| formula | space group | theory | result |
|---|---|---|---|
| Sc4AuPSe2 | No. 10 | r2SCAN meta-GGA | stiffness coefficient c46 21.9 GPa |
| Tb2MgGe2 | P4/mbm | r2SCAN meta-GGA | Ge quadrupolar coupling magnitude 45.0 MHz; highest ν_NQR(Ge) 7.02 MHz |